{"formula": "4-layer stack of InSe in AbbA CaaC AccA CaaC stacking", "case": "sites lettered from the bottom, anions in capitals", "xc": "optB86b-vdW", "remark": "not checked against measurements", "valence band edge E_v relative to the vacuum above the top surface [eV]": -5.626, "CB edge position vs. top vacuum level [eV]": -4.926}
{"formula": "Cu at the Σ11 (113)[1-10] symmetric tilt grain boundary in fcc Al", "case": "most stable site, one solute atom per 0.93 nm²", "xc": "DFT (r2SCAN)", "shortest Cu-Al distance from the solute [Å]": 2.62, "volume of the Voronoi polyhedron around the Cu solute [Å^3]": 15.3}
{"formula": "SiO2 (amorphous, 4.1 surface OH per nm²)", "case": "C atom (in C3H8ClOSi; bonded to 2 H, C and Si) of the adsorbed product of the step O-Si(nPr)Cl2* + H2O → O-Si(nPr)Cl(OH)* + HCl (earlier: Si(nPr)Cl3 binds at O-H and loses Cl as HCl), coverage 0.69 per nm²", "xc": "r2SCAN+rVV10", "remark": "one small patch, and a learned potential made the glass; the surface is metastable, as it has a lower form; the product may have lower forms", "distance from C to its nearest bonded H neighbour [Å]": 1.09, "largest bond length d(C–H) [Å]": 1.10, "C-C bond distance [Å]": 1.54, "bonded C–Si distance [Å]": 1.84, "z coordinate relative to the highest non-hydrogen atom of the slab without adsorbate [Å]": 2.0}
{"formula": "OH adsorbed on hydroxylated anatase TiO2(001), with 4.7 terminal OH per nm²", "case": "coverage 0.78 per nm², intact", "xc": "HSE06-D3//r2SCAN+rVV10", "remark": "not checked against measurements; the real surface's reconstruction is left out", "ΔE_ads (negative means binding) [eV]": -0.48}
{"formula": "clean Mo(110)", "case": "reaction Mo(NtBu)2(NMe2)2 → Mo(NtBu)2(NMe2)* + NMe2* (Mo(NtBu)2(NMe2)2 = bis(tert-butylimido)bis(dimethylamido)molybdenum) at a full inhibitor layer of trimethoxy(propyl)silane (bound by Si(nPr)(OMe)3 → SiC5H13O2* + CH2O* + ½ H2; 2.0 per nm²), 1.54 nm² cell, gas at 10 Pa", "xc": "transition-state theory on optB88-vdW//r2SCAN+rVV10", "remark": "not checked against measurements; a product has no bond to the surface, and might desorb; the inhibitors move aside, over an unknown barrier; the product can fall back, so it assumes a further step that takes 1 s; with estimated vibrations", "base-10 logarithm of the per-site net rate in s⁻¹ at 150 °C, assuming no competing reactions": -25.8, "base-10 logarithm of the per-site net rate in s⁻¹ at 250 °C, assuming no competing reactions": -24.2, "base-10 logarithm of the per-site net rate in s⁻¹ at 350 °C, assuming no competing reactions": -23.4}
{"formula": "Zn and Zr co-doped wurtzite AlN (8.33% and 8.33% of cation sites, respectively)", "case": "(0001) film at +2% biaxial strain, one quasi-random Al40Zn4Zr4N48 cell", "xc": "r2SCAN+rVV10", "Q_Bader(Al), mean [e]": 2.50, "Q_Bader(Zn), mean [e]": 1.09, "Q_Bader(Zr), mean [e]": 2.31, "Q_Bader(N), mean [e]": -2.36}
{"formula": "gas-phase dissociative electron attachment e⁻ + ZnMe(NiPr2) → Zn(NiPr2)⁻ + CH3", "xc": "B2GP-PLYP-D3(BJ)//ωB97X-D3(BJ)", "remark": "not checked against measurements", "thermodynamic energy threshold E_thr at 0 K [eV]": 1.96}
{"formula": "Cu substituting for Si at the (114)[1-10] symmetric tilt grain boundary in C11b WSi2", "case": "one solute atom per 0.82 nm²", "xc": "DFT (r2SCAN)", "remark": "not checked against measurements", "ΔE_seg for the lowest-energy segregation site, bulk WSi2 substitutional reference (negative = attractive) [eV]": -1.28}
{"formula": "amorphous ternary oxide containing indium and gallium in a mole ratio of 3 to 1", "case": "In atom (neighbours O at 2.05, 2.12, 2.16, 2.18 and 2.23 Å; nearest metal Ga at 2.99 Å), defect-free, quenched sample 1", "xc": "DFT (r2SCAN)", "remark": "not checked against measurements; a learned potential made the glass", "initial-state indium 1s core-electron binding energy minus its mean value in the film without defects [eV]": 0.17}
{"formula": "fourth intermediate in the aqueous cleavage of the Si-N bond of Si(NH2)2(OH)-NHSiH3 (a cluster model of silicon nitride) by HF with acetic acid", "case": "3 further explicit waters, etchant at 1 mol/L, its parts already together, associative path; at this point: adduct", "xc": "ωB97M-V/SMD//B3LYP-D4", "WBI(Si–N_leaving)": 0.46, "IAO charge on the central Si atom [e]": 1.81, "partial charge on the leaving nitrogen from intrinsic atomic orbital analysis [e]": -0.94, "Si–F Wiberg index for the newly created bond": 0.50}
{"formula": "the fcc Cu(111) / 45.2 O atoms per nm² / fcc Cu(111) junction", "case": "listed from the bottom up, close-packed rows parallel, the two leads aligned", "xc": "PBEsol + Landauer transport", "remark": "the same calculation in r2SCAN missed its lab check on sharp joins of pure metals; an idealized interface; its magnetic state is unsure; a lower structure may exist", "spin-up areal resistance [fΩ m²]": 24.4, "specific resistance, ↓ spin channel only [fΩ m²]": 23.1}
{"formula": "gas-phase electron-impact dissociative ionization BHBr2 + e⁻ → H⁺ + BBr2 + 2e⁻", "xc": "r2SCAN-D4//ωB97X-D3(BJ)", "remark": "not checked against measurements", "thermodynamic energy threshold E_thr at 0 K [eV]": 17.76}
{"formula": "CH3CNCH3 on a ScSi(010) surface terminated by both Sc and Si atoms (indexed with c < a < b)", "xc": "RPBE//rev-vdW-DF2", "remark": "the same calculation in rev-vdW-DF2 missed its lab check; the program warned about an electronic state", "formation energy referenced to gas-phase CH4, NH3 and H2 [eV]": 3.42}
{"formula": "CHCHCHC* → C2H2* + CHC* on Al/Rh-terminated RhAl(110)", "xc": "harmonic transition-state theory on optB88-vdW//rev-vdW-DF2", "remark": "the same calculation in rev-vdW-DF2 missed its lab check on barriers; a much lower path may exist", "log10 of the rate constant of the forward reaction in s⁻¹ at 200 °C": -1.5, "log10 of the rate constant of the forward reaction in s⁻¹ at 300 °C": 1.1, "log10 of the rate constant of the forward reaction in s⁻¹ at 400 °C": 2.9, "log10 of the reverse rate constant in s⁻¹ at 300 °C, per site at unit coverages": 0.1}
{"formula": "BHCl2_ads on rhodium (211)", "xc": "optB88-vdW//rev-vdW-DF2", "remark": "the same calculation in rev-vdW-DF2 missed its lab check; some starts fell apart, so it may be short-lived", "binding energy to the surface (negative if bound) [eV]": -1.96, "formation energy referenced to gas-phase HCl, BH3 and H2 [eV]": -3.75}
{"formula": "Cu(hfac)(vtms) adsorbed on Al-terminated θ-CuAl2(001) precovered with 21.9 Cu per nm²", "case": "1.83 nm² cell, hfac: hexafluoroacetylacetonate, vtms: vinyltrimethylsilane, SiC5H12", "xc": "rev-vdW-DF2", "remark": "the surface itself rearranges; the layer rearranges into a lower form than its reference; it may split as it lands; the layer is metastable", "shortest bond from adsorbate Cu to surface Cu [Å]": 2.42, "nearest-neighbour O_ads–Cu_surf distance [Å]": 1.98, "nearest-neighbour C_ads–Cu_surf distance [Å]": 2.14, "longest Cu–C bond in the adsorbed species [Å]": 2.20, "maximum C-C bond length within the adsorbate [Å]": 1.55, "longest C–Si bond in the adsorbed species [Å]": 1.89}
{"formula": "amorphous ternary oxide containing indium and zinc in a mole ratio of 1 to 3", "case": "O atom (bonded to 1 In and 3 Zn; 2.97 Å from the defect) at an O vacancy holding one H (charge -1; as H on metal; the missing O was bonded to 1 In and 3 Zn; nearest metals In at 1.4 Å, Zn at 1.8 Å, Zn at 2.1 Å, Zn at 2.7 Å and Zn at 3.3 Å)", "xc": "LAK on r2SCAN geometries", "remark": "such values missed their lab check; a learned potential made the glass; it may ionize in a larger cell; metals trap two of the electrons, and in HSE06 such forms are almost never as stable as charge +1", "nuclear quadrupole coupling constant C_Q of ¹⁷O [MHz]": 2.62}
{"formula": "an extra Ag atom in amorphous WN", "case": "relaxed from the largest voids, mean over sites", "xc": "PBEsol on r2SCAN geometries", "remark": "the same calculation in r2SCAN missed its lab check; a learned potential made the glass; the glass settled further at some sites; a lower path may be missing; other atoms move most in some hops; single hops understate the barrier to diffusion", "smallest single-jump activation barrier [eV]": 1.68, "solution energy at the transition state of the lowest-barrier hop (bulk Ag reference) [eV]": 3.25}
{"formula": "gas-phase dissociative ionization e⁻ + ZnMe2(thf) → ZnMe(thf)⁺ + CH3 + 2 e⁻", "case": "thf: tetrahydrofuran", "xc": "B2GP-PLYP-D3(BJ)//ωB97X-D3(BJ)", "remark": "not checked against measurements", "thermodynamic energy threshold E_thr at 0 K [eV]": 7.94}
{"formula": "1T-hafnium(IV) sulfide", "sg": "P-3m1", "case": "substitutional nitrogen impurity at the sulfur site", "xc": "r2SCAN+rVV10", "remark": "this charge state isn't settled", "closest nitrogen–hafnium distance, charge state 0 [Å]": 2.02, "N off-site displacement, q = 0 [Å]": 0.67}
{"formula": "bare Ru(0001)", "case": "bis(cyclopentadienyl)cobalt adsorbed, 1.01 nm² cell, gas at 10 Pa", "xc": "transition-state theory on rev-vdW-DF2//r2SCAN+rVV10", "remark": "this method missed its lab check on desorption", "log10 of the equilibrium site occupancy (fraction of sites) by the intact molecule at 250 °C, neglecting reactions": 0.0}
{"formula": "beta-trisilicon tetranitride", "case": "substitutional phosphorus impurity at the silicon site next to a substitutional oxygen impurity at the nitrogen site, charge 0, Cs symmetry", "xc": "PBEsol at r2SCAN's lattice", "average distance between the defect O atom and 2 neighboring Si atoms [Å]": 1.645}
{"formula": "RhSi", "sg": "Pnma", "case": "B trapped at a vacancy of Si, B next to 6 Rh and 2 Si, including the vacancy's formation, B taken from B2H6 with release of H2, removed Si referred to the pure element", "xc": "PBEsol on rescaled r2SCAN geometries", "remark": "not checked against measurements", "dissolution energy neglecting zero-point vibrations [eV]": 2.10, "heat of solution with the ZPE correction calculated in r2SCAN [eV]": 1.72}
{"formula": "As-doped oxide etching by H3PO4(aq) (cluster SiF3-OAs(OH)2, Si-O bond broken)", "case": "3 further explicit waters, etchant at 1 mol/L, associative path", "xc": "r2SCAN-D4/SMD//B3LYP-D4", "remark": "this method missed its lab check", "TS4 Gibbs energy ΔG referenced to the separate reactants at 25 °C (Si–O bond rupture) [kJ/mol]": 37.7, "Gibbs free energy of the product complex relative to the separated reactants at 25 °C [kJ/mol]": 17.2}
{"formula": "WO3 (amorphous, OH: 4.1 nm⁻², W native oxide model) vs SiO2 (amorphous, OH: 4.1 nm⁻²)", "case": "initial uptake of (benzene)(1,3-cyclohexadiene)ruthenium with no inhibitor, precursor at 10 Pa", "xc": "transition-state theory on optB88-vdW//r2SCAN+rVV10 (no better than guessing on published processes)", "remark": "r2SCAN+rVV10 missed its lab check on sticking probabilities; first steps on ideal surfaces, not a film's selectivity; one patch of a glass that a learned potential made; the limits are for a further step that takes 1 s or no time; the slab has a lower form; this approach missed its lab check on selectivity; uptake on SiO2 may be too low; uptake on oxidised W may be too low", "lower-bound log₁₀ uptake-rate ratio, oxidised W/SiO2, at 150 °C": -5.4, "lower-bound log₁₀ uptake-rate ratio, oxidised W/SiO2, at 250 °C": -7.5, "lower-bound log₁₀ uptake-rate ratio, oxidised W/SiO2, at 350 °C": -7.9, "upper end of the estimated range of log10 of the oxidized W to SiO2 uptake rate ratio at 150 °C": 1.1, "upper end of the estimated range of log10 of the oxidized W to SiO2 uptake rate ratio at 250 °C": 4.5, "upper end of the estimated range of log10 of the oxidized W to SiO2 uptake rate ratio at 350 °C": 6.8}
{"formula": "BF3⁻ + H2O channel of dissociative attachment to BF3(OH2) in the gas phase", "xc": "ωB97M-V//ωB97X-D3(BJ)", "remark": "not checked against measurements", "thermodynamic energy threshold E_thr at 0 K [eV]": 0.91}
{"formula": "4H-carborundum", "case": "substitutional sulfur impurity at the silicon site, on the quasi-cubic site of Si, net spin 1 μB at charge -1 and 0 μB at charge -2", "xc": "r2SCAN + one-dimensional multiphonon theory with HSE06 coupling", "remark": "one charge would lose its carrier to a band; such values missed their lab check badly, and real capture can be far faster", "direct multiphonon electron capture cross-section at 300 K, charge state -1 [cm²]": 8.9e-19}
{"formula": "H interstitial near the HfO2–Si(001) interface", "case": "7.9 Å into the Si from interface 2, the lower (001) face of Si against HfO2, bonded to 2 Si at charge +1, bonded to 1 Si at charge -1", "xc": "hybrid DFT (HSE06)", "remark": "one site in one model; shallow levels aren't counted; its depth differs with its charge", "stable defect charge at E_F − E_V = 0, with E_V that of Si [e]": 1, "stable charge state at the Si CBM [e]": -1}
{"formula": "single N atom inserted into amorphous Ta2N", "case": "mean over cells, at the highest saddle of the easiest endless path", "xc": "DFT (r2SCAN)", "remark": "a learned potential made the glass", "distance from N to the nearest host atom [Å]": 1.99, "coordination number of N": 4}
{"formula": "glassy AlN", "case": "reaction Al-N + HBr → Al-Br + H-N of one molecule with one Al-N bond, lowest found in a search over such bonds", "xc": "PBE0-D3(BJ) on r2SCAN+rVV10 geometries", "remark": "the same calculation in r2SCAN+rVV10 missed its lab check on reaction energies; a learned potential made the glass; the search is unsure in glasses with a metal; the attacked bond doesn't fully break", "energy change on reaction, starting from the free gas and the gas-free glass (negative when favoured) [eV]": -1.39}
{"formula": "gas-phase silylation Ir(EtCp)(cod) + SiH4 → Ir(SiH3)(cod) + EtCpH", "case": "EtCpH: 1-ethylcyclopentadiene, cod: 1,5-cyclooctadiene", "xc": "PW6B95-D3(BJ)//ωB97X-D3(BJ)", "remark": "not checked against measurements", "enthalpy change from reactants to products at 298 K [kJ/mol]": 201.3}
{"formula": "antiperovskite AlLa3N", "sg": "Pm-3m", "case": "r2SCAN structure", "xc": "LAK", "remark": "without dispersion, so weakly bound layers or chains may lie too far apart", "ballistic-limit conductance per cross-sectional area, current crossing the (001) plane [×10¹⁵ S/m²]": 0.285, "ballistic-limit conductance per cross-sectional area, current crossing the (110) plane [×10¹⁵ S/m²]": 0.297, "ballistic-limit conductance per cross-sectional area, current crossing the (111) plane [×10¹⁵ S/m²]": 0.305}